PBEsol predicts that Si substituting for Ga in Ga2AlAs3 (Imm2) (1 in 10) has an a of 4.013 angstrom, a b lattice parameter of 12.09 angstrom, a unit cell dimension c of 5.683 angstrom, a mean distance between the dopant and its 4 nearest neighbours of 2.405 angstrom and a volume change per atom of -0.105 %.

r²SCAN predicts that the corundum-type gallium sesquioxide(0001) surface (t_film = 4.5 Å) has an ionisation energy of 6.31 eV.

rigid-ion Morse (force field) predicts that MnNiTi2O6 (R3) (remark: not the ground state) has an E_mix (ref. NiTiO3 and MnTiO3, both R-3) of 3.768 meV per atom.

HSE03 gives hexagonal-diamond germanium a computed bandgap of 0.27 eV.

RPBE predicts that the (010) surface of WMo (Cmmm) (6.7 Å film) (remark: doubtful: it includes the strain energy of another functional's geometry) has an E_surf of 2.93 J/m².

HSE06 predicts that Nb1 O8 Si2 Y1 (No. 119) has a computed maximum gap around the Fermi energy of 4.082 eV and a computed energy gap between occupied and unoccupied states of 4.082 eV.

LDA predicts that C4 Nb3 Ta1 (No. 221) has an E_mix (ref. TaC and NbC, both Fm-3m) of -2.225 meV per atom.

PBE+D3(BJ) gives 1T-TiS2 (P-3m1) (under +3% of biaxial strain in the (0001) plane) an electronic density of states near the Fermi level (within about 0.4 eV) of 0.214 states/eV per atom.

PET-OMAD-S+D3(BJ) (machine-learned potential) predicts that a (110)-oriented surface of periclase (magnesium monoxide) (t_film = 22.5 Å) has an E_surf of 2.87 J/m². Measurements on MgO (Fm-3m) find a surface energy of 1.2 J/m² (experimental).

PET-OMat-S (machine-learned potential) gives the Ge1 Pd1 Pt1 Si1(100) surface (No. 31) (t_film = 5.4 Å) an E_surf of 1.14 J/m².

PET-OMAD-S (machine-learned potential) gives Ge1 Sn1 (No. 11) a mean atomic volume of 28.5 Å3/atom.

PBEsol+D3(BJ) predicts that the point defect Sn_Al (site 2 of 3) in Al3 Ga1 O6 (No. 146) (8.33% Sn doping) has a total spin magnetic moment of the cell of 0.926 μB and a maximum spin magnetic moment on a single atom of 0.250 μB.

LDA gives the D022 zirconium trialuminide(100) surface (t_film = 4.0 Å) a WF of 4.12 eV. When ZrAl3 (phase not stated) is measured, the work function is 3.31 eV (1400 K, approximate).

AM05 gives a neutral Ga-on-As antisite in Ga2AsSb (P3m1) (36-atom cell) an electronic density of states near the Fermi level (within about 0.4 eV) of 0.188 states/eV per atom.

PBEsol gives Cl1 I3 K4 (No. 229) a reciprocal of the direction-averaged inverse hole effective mass of 0.742 m₀, a Hill shear modulus of 7.90 GPa, a VRH-averaged elastic modulus E of 20.30 GPa, a C11 of 37.49 GPa, a C12 of 4.81 GPa and a C44 of 4.63 GPa.

AM05 gives the point defect N_O (site 3 of 3) in Hf2 O10 Zr3 (No. 139) (5% N doping) a computed maximum gap around the Fermi energy of 2.793 eV and a computed energy gap between occupied and unoccupied states of 0.000 eV.

LAK gives a (100)-oriented surface of lanthanum copper oxyselenide (LaCuOSe) (No. 129) (t_film = 6.0 Å) (remark: doubtful: it includes the strain energy of another functional's geometry) an E_surf of 0.81 J/m².

PBEsol predicts that the neutral point defect Va_Na in Li1 Na1 Pt4 (No. 216) (24-atom supercell, elemental reference states) has an E_form of 2.49 eV.

LDA predicts that the (100) surface of InAl2AsSb2 (I-4m2) (6.4 Å film) has an E_surf of 0.69 J/m².

PBE gives the point defect Ga_Sn in gray tin (elemental tin) (substituted fraction x = 1/32) an electronic density of states near the Fermi level (within about 0.4 eV) of 0.131 states/eV per atom.

PBEsol predicts that Ge1 O4 Si1 (No. 20) has a static k value of 4.8.

SevenNet-l3i5 (machine-learned potential) gives a (001)-oriented surface of elemental sulfur (S) (No. 65) (t_film = 7.7 Å) an E_surf of -0.25 J/m².

PBEsol predicts that Zr3Cu3PdSi2 (P-62m) has a mean atomic volume of 15.6 Å3/atom.

revPBE predicts that In2Ga2AsN3 (Fmm2) (remark: doubtful: it includes the strain energy of another functional's geometry) has an E_form of 0.02 eV/atom.

PET-OMat-S (machine-learned potential) gives the neutral point defect Al_Ga (site 1 of 5) in Al1 Ga5 N6 (No. 8) (36-atom supercell, elemental reference states) an E_form of -1.85 eV.

PBEsol gives Nb2 O8 Ru1 Ti1 (No. 21) a highest zone-center phonon frequency of the computed cell of 792.5 cm⁻¹.

PBE predicts that the S3 Se2 Zn5(11-20) surface (No. 160) (t_film = 5.7 Å) has an ionisation energy of 5.88 eV.

HSE06 predicts that Li1 Na2 O4 Sb1 (No. 187) (biaxially strained by -1% in the ordered crystal's own (0001) plane) has a computed energy gap between occupied and unoccupied states of 0.018 eV.

PBE+D3(BJ) gives a sheet of SnGeS4 (I41/a) (3 layers) a cleaving energy of 0.32 J/m².

PBE predicts that the neutral point defect H_i in Ge3 Si7 (No. 1) (30-atom supercell, Ge-rich conditions) has an E_form of 1.48 eV.

PBEsol predicts that a neutral Mn-on-P antisite in MnP (Pnma) (32-atom cell) (remark: doubtful) has an average nearest-neighbor outward relaxation at the defect site of 0.012 angstrom and a maximum host-atom displacement Δr_max of 0.129 angstrom.

RPBE gives a (001)-oriented surface of lithium hydride (LiH) (No. 225) (t_film = 10.1 Å) an E_vac − E_CBM of 1.58 eV.